Calculated properties

| Crystal | Symmetry | Case | Theory | Remark | Surface energy [J/m²] |
|---|---|---|---|---|---|
| Fe2RhPt4Cu | #99 | (104) face | DFT-r2SCAN | - | 1.85 |
| HfTiB4 | #191 | (10-13) face | DFT-r2SCAN | - | 3.49 |
| SrSnTeO6 | #149 | (0001) face | DFT-r2SCAN | may be polar | 2.09 |
| Ho3CrO6 | #148 | (21-31) face | r²SCAN+U | may be polar | 1.49 |
| Y2Ir2Ge | #71 | (001) face | DFT-r2SCAN | - | 1.19 |
| ThAl2 | P6/mmm | (10-12) surface | DFT (LDA) | - | 1.65 |
| La2Cu2Ag | #65 | (061) face | DFT-r2SCAN | - | 0.91 |
| Y16Mo15O44(AsO4) | #2 | (110) face | r²SCAN+U | may be polar | 1.67 |
| MgCd3S4 | #115 | (114) face | DFT-r2SCAN | - | 0.52 |
| CaCu4Al8 | #139 | (310) face | DFT-r2SCAN | - | 1.28 |
| Nb2RuB2 | P4/mnc | (110) surface | DFT-r2SCAN | - | 3.07 |
| Sc2SeS2 | #71 | (011) face | DFT-r2SCAN | - | 0.41 |
| Mg2WO5 | #63 | (010) face | DFT-r2SCAN | - | 0.75 |
| Ca5Ac2 | I4/mmm | (105) surface | DFT-r2SCAN | - | 0.57 |
| orthorhombic Cr2B | - | (001) face | DFT-r2SCAN | - | 3.48 |
| SrNb2O6 | #60 | (110) face | DFT-r2SCAN | - | 0.93 |
| Th5Ge3 | P63/mcm | (10-10) surface | r²SCAN+rVV10 | - | 1.51 |
| YGa3 | P63/mmc | (10-10) surface | r²SCAN+rVV10 | - | 1.19 |
| ZrNbSn | I4/mmm | (001) surface | DFT-r2SCAN | - | 1.26 |
| Ca8La | #139 | (100) face | DFT-r2SCAN | - | 0.56 |
| VCrC2 | #123 | (210) face | DFT-PBEsol | - | 1.77 |
| Hf7RuO16 | #1 | (010) face | DFT-r2SCAN | - | 1.32 |
| KGeSb | #186 | (0001) face | DFT-r2SCAN | may be polar | 0.70 |
| CaMnO3 | #62 | (010) face | r²SCAN+U | may be polar | 1.45 |